antipolar ZrO2 (orthorhombic, Pbca, No. 61) with cation-site occupancies of 6.25% Gd and 3.12% Ce and a compensating O-site vacancy fraction of 1.56%, stress-free, one quasi-random Zr29Gd2CeO63 cell by r²SCAN+rVV10 → volume per cation site 34.42 Å³